## trigonal PtAg₂ [P3̄m1, no. 164], slab: large
RPBE results
remark: −1.20 eV on another face
sulfur adsorption energy calculated with the RPBE functional: -0.13 eV